rhombohedral Al3Pd4Ti (11-20) surface (R-3m), 8.7-Å-thick slab by WC -> density of states within about 0.2 eV of the Fermi level 0.597 states/eV per atom
FePd3Cu (Cmcm), (100) surface, 7.8 Å film by r2SCAN+rVV10 -> largest spin moment on one atom 3.594 μB
tetragonal AlCo2Ge (P4/mmm), neutral vacant germanium site (Va_Ge), 32 atoms/cell by TM -> density of states within about 0.4 eV of the Fermi level 0.487 states/eV per atom
tetragonal TiZr2Ge2 (100) surface (P4/mbm), 10.4-Å-thick slab by OFR2 (remark: doubtful: it includes the strain energy of another functional's geometry) -> surface energy 2.29 J/m²